Within HSE06, YNi2Ge in R-3m is found to have a lowest optical-branch frequency at the BZ center (negative for an imaginary mode) of 106.7 cm^-1.